full-Heusler MnNi2Ge, -1.5% uniaxial strain along [001] by PBEsol → net magnetization 0.96 μB per atom
Ge1 O4 Sn1 (Pmn2_1, no. 31) by PBEsol → computed E_gap 0.61 eV